First-principles data

CaF2-type nickel disilicide, r2SCAN structure / HSE06 / ρ₀ × λ, isotropic constant electron mean free path 13.9 ×10⁻¹⁶ Ω m²
AsPdSr (P63/mmc), r2SCAN structure / LAK / ρ₀λ product along a (constant mean free path approximation) 12.6 ×10⁻¹⁶ Ω m² / ρ₀λ product along c (constant mean free path approximation) 229 ×10⁻¹⁶ Ω m² / resistivity-mean free path product ρλ in the constant-λ approximation (from the orientationally averaged conductivity) 18.4 ×10⁻¹⁶ Ω m²
Be12Co (I4/mmm), r2SCAN structure / HSE06 / ρ₀λ product along a (constant mean free path approximation) 21.1 ×10⁻¹⁶ Ω m² / ρ₀λ product along c (constant mean free path approximation) 19.6 ×10⁻¹⁶ Ω m² / resistivity-mean free path product ρλ in the constant-λ approximation (from the orientationally averaged conductivity) 20.6 ×10⁻¹⁶ Ω m²
CaPd2Si2 (I4/mmm), r2SCAN structure / LAK / ρ₀λ product along a (constant mean free path approximation) 11.0 ×10⁻¹⁶ Ω m² / ρ₀λ product along c (constant mean free path approximation) 11.4 ×10⁻¹⁶ Ω m² / resistivity-mean free path product ρλ in the constant-λ approximation (from the orientationally averaged conductivity) 11.1 ×10⁻¹⁶ Ω m²
LaNi2Si (R-3m), r2SCAN structure / LAK / ρ₀λ product along a (constant mean free path approximation) 9.27 ×10⁻¹⁶ Ω m² / ρ₀λ product along c (constant mean free path approximation) 26.2 ×10⁻¹⁶ Ω m² / resistivity-mean free path product ρλ in the constant-λ approximation (from the orientationally averaged conductivity) 11.8 ×10⁻¹⁶ Ω m²
Ru4Sb12Sr (Im-3), r2SCAN structure / HSE06 / ρ₀ × λ, isotropic constant electron mean free path 64.0 ×10⁻¹⁶ Ω m²
CrB-type yttrium monosilicide, r2SCAN structure, axes c < a < b / LAK / ρ₀λ product along a (constant mean free path approximation) 59.2 ×10⁻¹⁶ Ω m² / b-axis ρ₀λ figure of merit in the constant-mean-free-path approximation 33.7 ×10⁻¹⁶ Ω m² / ρ₀λ product along c (constant mean free path approximation) 8.25 ×10⁻¹⁶ Ω m² / resistivity-mean free path product ρλ in the constant-λ approximation (from the orientationally averaged conductivity) 17.9 ×10⁻¹⁶ Ω m²
GePd2Y (Pnma), r2SCAN structure, axes c < b < a / r2SCAN / ρ₀λ product along a (constant mean free path approximation) 34.7 ×10⁻¹⁶ Ω m² / b-axis ρ₀λ figure of merit in the constant-mean-free-path approximation 22.8 ×10⁻¹⁶ Ω m² / ρ₀λ product along c (constant mean free path approximation) 48.8 ×10⁻¹⁶ Ω m² / resistivity-mean free path product ρλ in the constant-λ approximation (from the orientationally averaged conductivity) 32.2 ×10⁻¹⁶ Ω m²